Calculated properties

We ran DFT-HSE06 on V2MoIr (Fm-3m) and found that its bulk modulus K is 286 GPa. When Na2SrPbBr6 (R3) is calculated with DFT-PBEsol, the bulk modulus K is 19 GPa. When Pt2Ag2Zn (I4/mmm) is calculated with PET-OMat-S (machine-learned potential), the bulk modulus K is 140 GPa. We ran PET-OMat-S (machine-learned potential) on LaGaAl (Amm2) and found that its bulk modulus K is 63 GPa. We ran DFT-PBEsol on MoAl (Fd-3m) and found that its bulk modulus K is 196 GPa. When ZrTa2Ti3 (P4/mmm) is calculated with DFT-PBEsol, the bulk modulus K is 127 GPa. When TaV4CN4 (P3m1) is calculated with SevenNet-0 (machine-learned potential), the bulk modulus K is 306 GPa. We ran rVV10 on ZrPtS2Se2 (C2/m) and found that its bulk modulus K is 35 GPa. When HgTlInSnI4 (Cm) is calculated with DFT-PBEsol, the bulk modulus K is 18 GPa. We ran rigid-ion Morse (force field) on SrSi4O9 (P-6c2) and found that its bulk modulus K is 120 GPa. When WIr2Ni (I4/mmm) is calculated with SevenNet-0 (machine-learned potential), the bulk modulus K is 286 GPa. We ran BLYP on Cu3PS4 (P-43m) and found that its bulk modulus K is 61 GPa.